At the RPBE//rev-vdW-DF2 level, the reaction CH3CH(CH2)OH* → CH2CH(CH2)OH* + H* on Ir(111) (remark: not checked against measurements) shows a ΔE of reaction with adsorbates at infinite separation of 0.03 eV.
At the scalar-relativistic CCSD(T) level, an isolated neutral Sc–Y atom pair (lowest-energy state found, with respect to the isolated atoms) (remark: not checked against measurements) shows an interaction potential at an internuclear distance of 0.4 Å of 2750.8 eV, an interaction potential at an internuclear distance of 0.45 Å of 1954.1 eV, an interaction potential at an internuclear distance of 0.5 Å of 1436.4 eV, an interaction potential at an internuclear distance of 0.6 Å of 837.5 eV, an interaction potential at an internuclear distance of 0.7 Å of 514.2 eV and an interaction potential at an internuclear distance of 0.8 Å of 322.2 eV.
According to r²SCAN, a peroxide-type STH defect (q = +2) in a-InGaZnO (In/Ga/Zn = 1/3/2) (charge +2, as a peroxide ion, with O bonded to Zn at 1.96 Å, In at 2.19 Å, and O bonded to Ga at 1.96 Å, Zn at 2.28 Å, In at 2.30 Å) (remark: a learned potential made the glass; the holes would rather be in the valence band) has a r(O–O) of 1.485 Å, a highest harmonic vibrational frequency of the defect atoms (host fixed) of 854 1/cm and a Bader charge averaged over those O atoms of -0.70 e.
According to CCSD(T)//ωB97X-D3(BJ), the gas-phase reaction HF + SiH(NH2)3 → H2 + SiF(NH2)3 (second reactant: a molecular model of a hydride on nitride; surface modeled: silicon nitride) (remark: not checked against measurements) has a 298 K reaction enthalpy of -155.7 kJ mol⁻¹.
According to optB88-vdW//rev-vdW-DF2, the reaction BC* → B* + C* on Al-terminated Al3Ti(110) (remark: the same calculation in rev-vdW-DF2 missed its lab check; the saddle has no imaginary mode on a rigid slab; the surface itself rearranges) has an activation barrier relative to the adsorbed reactant of 1.87 eV.
According to binary-encounter-Bethe (BEB) theory on Hartree-Fock orbitals with an ωB97M-V threshold, gaseous WF5(SH) (name: pentafluoro(sulfanyl)tungsten) (remark: not checked against measurements; Hartree-Fock's electronic state may differ from DFT's) has a total electron ionization cross section at 100 eV of 10.8 Å², a total electron ionization cross section at 200 eV of 9.79 Å², a total electron ionization cross section at 500 eV of 6.40 Å² and a total electron ionization cross section at 1000 eV of 4.06 Å².
At the PBEsol ΔSCF on r2SCAN geometries level, a Zr atom (bonded to 1 H at 1.91 Å and 7 O at 2.11 to 2.44 Å; bonded to the added H; 2.8 Å into the orthorhombic Hf0.5Zr0.5O2 from the electrode's outer plane that the polarization points away from) at interstitial H (2.2 Å into the orthorhombic Hf0.5Zr0.5O2 from the electrode's outer plane that the polarization points away from) in a stack of orthorhombic Hf0.5Zr0.5O2 between TiN(111) electrodes with 5.6 more O per nm² (remark: atoms' shifts narrowly missed their lab check; one small model of the interface; the oxide has a head-to-head domain wall; without the defect, a final state screened by an electron from the metal, up to 1 eV under the poorly screened one; a final state screened by an electron from the metal, up to 1 eV under the poorly screened one) shows a ΔE_B(Zr 3d) relative to the same atom in the defect-free system of -0.24 eV, an initial-state component of the Zr 3d CLS vs. the same atom in the defect-free cell of -0.39 eV and a final-state component of the Zr 3d CLS vs. the same atom in the defect-free cell of 0.15 eV.
According to PBEsol, the step running along the [1-11] direction on the (110) facet of NiAl (space group Pm-3m, No. 221) (one atomic layer in height, derived from (5 4 -1) without reconstruction, steps separated by terraces of width 10.5 Å) (remark: the same calculation in r2SCAN+rVV10 missed its lab check) has a step energy per repeat unit along the edge of 699 meV and an E_step per unit length of 140.9 meV/Å.
According to r2SCAN with half a core hole, an O atom (neighbours Zn at 1.97 Å (which has 4 O), Zn at 1.99 Å (4 O), Zn at 1.99 Å (4 O), In at 2.16 Å (5 O)) in a-InZnO (In:Zn = 1:3) (defect-free, melt-quenched sample 1, broadened by 1 eV, energy scale aligned to the experimental peak of ZnO) (remark: not checked against measurements; a learned potential made the glass) has an O K-edge absorption intensity at the top of peak 1 of 5 (as a cross section) of 0.81 Mb, an O K-edge absorption cross section at the 2nd of 5 peaks of 1.33 Mb, a σ_abs at the 3rd of 5 O K-edge peaks of 0.88 Mb, a photoabsorption cross-section σ at O K-edge peak 4 of 5 of 0.65 Mb and a photoabsorption cross-section σ at O K-edge peak 5 of 5 of 0.42 Mb.
According to r²SCAN, a Ga atom (neighbours O at 1.82, 1.85 and 1.86 Å; H at 1.60 Å; nearest metal Zn at 3.10 Å; 1.6 Å from the defect) at an O vacancy holding one H (charge +1; as H on metal; the missing O was bonded to 2 Ga and 2 Zn; nearest metals Ga at 1.9 Å, Zn at 2.0 Å, Zn at 2.3 Å, Ga at 2.4 Å and Ga at 3.2 Å) in a-GaZnO (Ga:Zn = 5:1) (remark: such values missed their lab check; a learned potential made the glass) has a NQCC C_Q for Ga-71 of -17.2 MHz and an electric-field-gradient (EFG) asymmetry η of 0.69.
At the ωB97X-D3(BJ) level, gaseous Mn(O2CH)⁻ (sextet, anion of: (formato)manganese) shows a zero-point vibrational energy (ZPVE) of 0.613 eV, a lowest harmonic wavenumber ν̃_min of 72 1/cm and a highest harmonic vibrational frequency of 2890 1/cm.
According to r2SCAN+rVV10, the reaction HfCp(NMe2)3 → C11H22HfN3* + H* (by C-H scission; HfCp(NMe2)3 = (cyclopentadienyl)tris(dimethylamido)hafnium) at a full inhibitor layer of ethanol (bound by EtOH → C2H5O* + ½ H2; 4.7 per nm²) on Cu(111) (clean surface) (1.48 nm² supercell) (remark: the inhibitors move aside, over an unknown barrier) has a transition-state Bader charge of the reacting Cu atom of 0.08 e, a transition-state Bader charge of the reacting C atom of 0.52 e and a transition-state Bader charge of the reacting H atom of -0.27 e.
According to r2SCAN-D4//ωB97X-D3(BJ), the gas-phase dissociative ionization e⁻ + SnMe3(SiMe3) → SnMe3⁺ + SiMe3 + 2 e⁻ (remark: not checked against measurements) has a reaction threshold energy from thermochemistry at 0 K of 9.10 eV.
According to LAK on r2SCAN geometries, a Zn atom (neighbours O at 1.95, 2.02, 2.06 and 2.08 Å; H at 1.74 Å; nearest metal Ga at 2.79 Å; 1.74 Å from the defect) at interstitial H (charge 0; as H on metal; nearest metals Zn at 1.7 Å, Zn at 1.8 Å, Zn at 2.1 Å, Ga at 3.3 Å and Ga at 3.5 Å) in a-GaZnO (Ga:Zn = 2:1) (remark: a learned potential made the glass; this form is never the stable one in HSE06) has an integrated s spin density within the atom's PAW sphere of -0.014 electrons, a p-orbital spin population in the atom's PAW sphere of -0.006 electrons and a net spin of d character in the atom's projector augmented-wave sphere of 0.084 electrons.
At the ωB97M-V//r2SCAN+rVV10 level, the etch step CF4(g) → CF3 (on 1 O) + F (on 1 Zr) (CF4 breaking its C-F bond) on clean (-111) facet of m-ZrO2 (1.33 nm² surface cell) (remark: not checked against measurements) shows an adsorption energy before reaction (negative if bound) of -0.38 eV and a ΔE from the separated reactants to the product of -2.22 eV.
At the r²SCAN level, the 12 O atoms (those within 4 Å of the defect) at an O vacancy (charge +2; the missing O was bonded to 1 In and 2 Ga; nearest metals Ga at 1.8 Å, In at 2.3 Å, Ga at 2.7 Å, Ga at 2.8 Å and In at 3.2 Å) in a-InGaO (In:Ga = 1:1) (remark: not checked against measurements; a learned potential made the glass; includes a lasting rearrangement of the glass; without the cell's charged background, about 0.2 eV higher per unit of positive charge) shows an average initial-state O 1s core-level binding energy shift relative to the same atoms in the defect-free structure of -0.02 eV.